Simulation summary

Task: estimate the RPBE//rev-vdW-DF2 result for the Ni-terminated (100) surface of δ-phase Ni2Si with adsorbed I atoms (lattice axes b < a < c) (1.05 nm² of surface per periodic cell) (remark: not checked against measurements).
Answer: mean formation energy per adsorbate (1.0 per nm², against I2(g)) -1.54 eV, mean formation energy per adsorbate (1.9 per nm², against I2(g)) -1.51 eV, mean formation energy per adsorbate (2.9 per nm², against I2(g)) -1.38 eV, mean formation energy per adsorbate (3.8 per nm², against I2(g)) -1.25 eV, mean formation energy per adsorbate (4.8 per nm², against I2(g)) -1.15 eV and mean formation energy per adsorbate (5.7 per nm², against I2(g)) -1.01 eV

Q: What does RPBE//rev-vdW-DF2 give for an adlayer of NH2 on Si-terminated TiSi(210) (axes b < c < a) (0.97 nm² cell) (remark: not checked against measurements)?
A: The mean formation energy per adsorbate (1.0 per nm², against NH3(g) and H2(g)) is -0.27 eV, the mean formation energy per adsorbate (4.1 per nm², against NH3(g) and H2(g)) is -0.17 eV, the mean formation energy per adsorbate (6.2 per nm², against NH3(g) and H2(g)) is 0.00 eV, the mean formation energy per adsorbate (8.2 per nm², against NH3(g) and H2(g)) is 0.06 eV, the mean formation energy per adsorbate (12.3 per nm², against NH3(g) and H2(g)) is 0.37 eV and the mean formation energy per adsorbate (13.3 per nm², against NH3(g) and H2(g)) is 0.43 eV.

Q: What does RPBE//rev-vdW-DF2 give for an adlayer of acac on Si-terminated MnP-type RhSi(011) (axes b < a < c) (1.58 nm² cell, acac: acetylacetonate) (remark: not checked against measurements; the surface itself rearranges)?
A: The mean formation energy per adsorbate (5.1 per nm², against CH4(g), H2O(g) and H2(g)) is 6.89 eV.

Q: What does RPBE//rev-vdW-DF2 give for C2H5 overlayer on Ru(10-11) (0.93 nm² of surface per periodic cell)?
A: The mean formation energy per adsorbate (7.6 per nm², against CH4(g) and H2(g)) is 2.15 eV, the mean formation energy per adsorbate (8.6 per nm², against CH4(g) and H2(g)) is 2.44 eV and the mean formation energy per adsorbate (9.7 per nm², against CH4(g) and H2(g)) is 2.77 eV.